Ta2Al3 (space group I4/mmm) | OFR2 | average volume per atom: 16 Å^3/atom
Sr2LuFeO6 (space group Fm-3m), -1% equibiaxial strain in (001) | hybrid DFT (HSE06) (remark: not the ground state) | computed E_gap: 1.7 eV
W2Sn3S2Se8 (space group P3m1) | rev-vdW-DF2 | average volume per atom: 23 Å^3/atom
hexagonal WSi2 (space group P6222), +1% uniaxial strain along [0001] | DFT (r2SCAN) | mean transverse strain ε_trans: -0.272 %
BaSrRhH5 (space group Imm2), -2.4% [100] uniaxial strain | DFT-PBEsol (remark: doubtful) | directionally averaged hole effective mass (harmonic mean): 1.449 m₀
Cd4ZnO5 (space group R3m), pressurized to 4 GPa | hybrid DFT (HSE06) (remark: doubtful: the result may have an error that comes from the set-up or the analysis) | onset energy of strong light absorption (abs. coeff. 10/μm): 1.534 eV
CoAgAl (space group P3m1) | DFT (r2SCAN) (remark: without LO-TO splitting) | maximum zone-center phonon frequency (no LO-TO splitting): 334 cm^-1
CaC2-II | DFT-PBEsol | formation enthalpy: 0.1 eV/atom; vs experiment: CaC2 (I4/mmm): formation enthalpy = -59.1 kJ/mol, or -0.204 eV/atom (298 K)
Na2ScBiSe2S2 (space group P2/m), +1.5% biaxial strain in the (001) plane, other dimensions held | DFT (r2SCAN) | directionally averaged hole effective mass (harmonic mean): 0.446 m₀ | median ħω of optical transitions: 4.505 eV | strain-induced change in total energy: 4.057 meV/atom | mean biaxial stress (tension positive): 1.825 GPa
In5GaAs4Sb2 (space group P3m1) | DFT-PBEsol | GH: 25.07 GPa | Young's modulus (Voigt–Reuss–Hill average): 64.65 GPa | elastic stiffness coefficient c11: 88.36 GPa | elastic stiffness coefficient c12: 33.19 GPa | elastic stiffness coefficient c13: 29.60 GPa | elastic stiffness coefficient c33: 99.46 GPa
Cu2TeS (space group Cmc2_1) | DFT-PBEsol | formation enthalpy: 0.0 eV/atom
Zr2V2B3 (space group C2/m) | N12 | DOS near EF (about ±0.2 eV): 0.682 states/eV per atom